Computed values

crystal & space group & system & method & remark & result \\
\hline
MgZn5S5Se & Pm, monoclinic & neutral vacant S site (site 2 of 5), 24-atom host supercell, chemical potentials taken from the elemental phases & DFT (LDA) & - & formation enthalpy 4.2 eV \\
hafnium nitride & P63/mmc, hexagonal & neutral N interstitial, 36-atom supercell, N-rich conditions & BLYP & doubtful: it includes the strain energy of another functional's geometry & formation enthalpy 3.7 eV \\
Ca6NiAs2 & P-62m & (10-10) surface, 20.4 Å film & DFT (LDA) & - & density of electronic states g(E) within roughly 0.2 eV on either side of the Fermi level 0.550 states/eV per atom \\
B2 IrAl & Pm-3m, cubic & Sc dopant on an Ir site, 1 out of 16 & hybrid DFT (HSE06) & - & substitution energy E_sub 2.4 eV \\
Y2AlN3 & C2/m & - & DFT (r2SCAN) & - & VRH shear modulus G 89.23 GPa; aggregate Young's modulus Y (VRH) 224.3 GPa; ν_VRH 0.257; polycrystalline longitudinal sound velocity 7.151 km/s; transverse wave speed c_T in a polycrystalline solid 4.092 km/s; θ_D from elastic constants 578.4 K \\
La3BiTe2 & C2/m, monoclinic & - & DFT (PBEsol) & - & θ_D from elastic constants 201.6 K \\
TaNbRu4Rh2 & P4/mmm, tetragonal & Ti dopant on a Nb site, 1 out of 4 & HSEsol & - & density of electronic states g(E) within roughly 0.4 eV on either side of the Fermi level 0.736 states/eV per atom \\
CdHg4STe4 & Imm2, orthorhombic & (100) slab, 4.5 Å thick film & DFT (r2SCAN) & - & average nearest-neighbor distance ⟨d_NN⟩ 2.660 Å; height difference between the highest and lowest nuclei in the film 3.230 Å; separation of the closest pair of atoms 2.467 Å \\
GeSb2Se2Te2 & Cm, monoclinic & I dopant on a Te site (next to 3 Ge and 3 Sb), 1 out of 12 & r2SCAN+rVV10 & - & cell parameter a 7.172 Å; unit-cell parameter b 4.161 Å; c lattice constant 27.13 Å; mean distance between the dopant and its 6 nearest neighbours 3.274 Å; relative change in volume per atom 1.115 % \\
ScTeS & Cmcm & I substituting for Te, 1 in 12 & r2SCAN+SOC & doubtful: it includes the strain energy of another functional's geometry & substitution energy E_sub -0.1 eV \\
Sn5Si7 & Pmm2 & neutral Si vacancy (site 5 of 7), 24-atom cell & DFT (r2SCAN) & - & mean radial shift ⟨Δr⟩ of the defect's first neighbours (negative if inward) -0.215 Å; max. displacement of host atoms 0.301 Å \\
Cd2SnS2Se & P3m1 & neutral Se-on-S antisite (next to 6 Cd), 24-atom cell, from the pure elements & DFT (LDA) & doubtful: it includes the strain energy of another functional's geometry & formation enthalpy 0.1 eV \\
CdO & Fm-3m & (001) surface, 21.2 Å film & r2SCAN+D4 & - & ionization potential 5.0 eV \\
InAl3P3As & Cm, monoclinic & - & DFT (r2SCAN) & - & calculated VBM–CBM gap 1.8 eV \\
rhombohedral aluminum carbide & - & Cr dopant on an Al site (4-fold site), 1 out of 36 & MACE-MPA-0 (machine-learned potential) & - & substitution energy E_sub 0.8 eV \\
ordered Mg0.5Zn0.5Zr2 & P4/mmm, tetragonal & Hf dopant on a Zr site (next to 4 Mg and 8 Zr), 1 out of 16 & DFT (LDA) & doubtful: it includes the strain energy of another functional's geometry & substitution energy E_sub 0.1 eV \\
Cd3S2Te & Imm2, orthorhombic & (100) slab, 6.4 Å thick film & DFT (PBEsol) & - & EA 4.0 eV \\
ordered Li2S0.5Se0.5 & P4/mmm, tetragonal & (101) slab, 16.7 Å thick film & WC & doubtful: it includes the strain energy of another functional's geometry & γ_surf 0.3 J m-2 \\
IrRh4 & I4/m, tetragonal & (110) slab, 4.2 Å thick film & r2SCAN+D3(BJ)-ATM & - & work function φ 4.5 eV \\
V10Co & C2/m, monoclinic & - & hybrid DFT (HSE06) & - & density of electronic states g(E) within roughly 0.4 eV on either side of the Fermi level 0.887 states/eV per atom \\
MgBeGe2P3Sb & P1, triclinic & - & DFT (PBEsol) & doubtful & static dielectric constant κ 15 \\
KLiZnTe2 & I-4m2, tetragonal & (100) slab, 13.0 Å thick film & HSEsol & - & calculated minimum vertical band gap 2.078 eV \\
Sr2Mg5Si3 & P4mm, tetragonal & neutral H interstitial, cell size N_atoms = 30 & r2SCAN+D3(BJ)-ATM & - & density of electronic states g(E) within roughly 0.4 eV on either side of the Fermi level 0.229 states/eV per atom \\
Ga2NP & Cm, monoclinic & (010) slab, 5.3 Å thick film & DFT (r2SCAN) & - & EA 4.2 eV \\
CoCu & R-3m, rhombohedral & - & PBEsol+DMFT & - & maximum PM-phase persistent d-shell moment 0.843 μ_B; largest instantaneous d-shell moment m_inst 1.621 μ_B; quasiparticle mass enhancement 2.262 \\
CsCdAs & P4/nmm, tetragonal & - & hybrid DFT (HSE06) & - & V/N 32 A^3/atom \\
diiron silicide & P-3m1, trigonal & - & PBEsol+SOC & - & density of electronic states g(E) within roughly 0.2 eV on either side of the Fermi level 0.586 states/eV per atom; largest on-site spin moment 2.521 μ_B; largest absolute orbital contribution to an atom's magnetic moment 0.044 μ_B \\
TaPd3 & Pmmn, orthorhombic & (100) slab, 6.8 Å thick film & DFT (r2SCAN) & - & γ_surf 1.9 J m-2 \\
RuRh2Co & P4/mmm, tetragonal & - & MACE-MPA-0 (machine-learned potential) & - & formation enthalpy 0.1 eV/atom \\
Li3SmBi2 & P-3m1, trigonal & - & LDA+U & - & net spin moment 1.0 μB/atom \\
hexagonal lithium peroxide & P63/mmc, hexagonal & Rh dopant on a Li site (site 2 of 2), 1 out of 16 & DFT (r2SCAN) & - & largest on-site spin moment 0.347 μ_B \\
ScPd5Ag2 & - & (100)-oriented film, film thickness ca. 8 Å, Miller indices {110} in the underlying tetragonal lattice, Au substitution at the outermost Ag positions & hybrid DFT (HSE06) & - & work function φ 4.7 eV \\